| crystal | space group | system | theory | remark | result |
|---|---|---|---|---|---|
| NbNi₇ | No. 225 | - | LDA (VWN) | - | D(E) averaged from about 0.2 eV below to about 0.2 eV above E_F 1.333 states/eV per atom; maximum local spin moment 0.000 μB |
| BaSrCaFeO₆ | No. 216 | - | HSE06 hybrid DFT | - | D(E) averaged from about 0.2 eV below to about 0.2 eV above E_F 0.277 states/eV per atom; spin polarization ratio near the Fermi energy -100 %; maximum local spin moment 2.631 μB |
| CaAu4In2 | I4/mmm | -3% biaxial strain in the (100) plane | DFT (PBEsol) | - | D(E) averaged from about 0.2 eV below to about 0.2 eV above E_F 0.308 states/eV per atom; energy difference ΔE with respect to the unstrained lattice 16.56 meV per atom; average in-plane stress (tensile positive) -4.732 GPa |
| NbSnPtTe₆ | No. 146 | -1% biaxial strain in the (0001) plane | optB88-vdW | - | D(E) averaged from about 0.2 eV below to about 0.2 eV above E_F 0.522 states/eV per atom |
| In₃Se₄ | No. 166 | at 2 GPa | DFT-LDA | - | D(E) averaged from about 0.2 eV below to about 0.2 eV above E_F 0.162 states/eV per atom |
| Ti₅Pb | No. 65 | +1% biaxial strain in the (001) plane, other dimensions held | DFT (PBEsol) | - | D(E) averaged from about 0.2 eV below to about 0.2 eV above E_F 1.270 states/eV per atom; energy difference ΔE with respect to the unstrained lattice 2.494 meV per atom; average in-plane stress (tensile positive) 2.312 GPa |
| Cu₃SbS₄ | No. 215 | on the lattice of Cu3AsS4 | HSE06 hybrid DFT | - | D(E) averaged from about 0.2 eV below to about 0.2 eV above E_F 0.072 states/eV per atom |
| A15 V3Au | Pm-3n | - | BEEF-vdW | - | D(E) averaged from about 0.2 eV below to about 0.2 eV above E_F 1.821 states/eV per atom; VRH shear modulus G 64.75 GPa; Hill-averaged Young's modulus 174.0 GPa; elastic tensor component C11 342.5 GPa; elastic tensor component C12 107.0 GPa; elastic tensor component C44 42.39 GPa |
| Si₂C₃ | No. 74 | +2.4% biaxial strain in the (010) plane, other dimensions held | optB88-vdW | doubtful: the k-mesh, or the interpolation on it, may be too coarse | D(E) averaged from about 0.2 eV below to about 0.2 eV above E_F 0.227 states/eV per atom |
| CrNi₅C₂N₂ | No. 8 | - | r2SCAN meta-GGA | - | D(E) averaged from about 0.2 eV below to about 0.2 eV above E_F 0.545 states/eV per atom |
| La3In2Ga | P-3m1 | +1.6% biaxial strain in the (11-20) plane | HISS+SOC | - | D(E) averaged from about 0.2 eV below to about 0.2 eV above E_F 0.348 states/eV per atom |
| TiIrCoCu | F-43m | - | DFT (PBEsol) | - | D(E) averaged from about 0.2 eV below to about 0.2 eV above E_F 1.181 states/eV per atom; average Fermi velocity 2.089 10⁵ m/s; spin polarization ratio near the Fermi energy -37.85 %; VRH shear modulus G 48.01 GPa; Hill-averaged Young's modulus 134.4 GPa; elastic tensor component C11 236.8 GPa |
| MnAl2Ge | P63/mmc | on the lattice of MnAl2Si | r2SCAN meta-GGA | - | D(E) averaged from about 0.2 eV below to about 0.2 eV above E_F 0.389 states/eV per atom |
| Ti₂Fe₃Al | No. 123 | - | r2SCAN meta-GGA | - | D(E) averaged from about 0.2 eV below to about 0.2 eV above E_F 0.836 states/eV per atom |
| RuRhNi3Al5 | P4mm | - | DFT (PBEsol) | - | D(E) averaged from about 0.2 eV below to about 0.2 eV above E_F 0.441 states/eV per atom |
| Au₂GaPb₂ | No. 36 | - | HSE06 hybrid DFT | - | D(E) averaged from about 0.2 eV below to about 0.2 eV above E_F 0.249 states/eV per atom |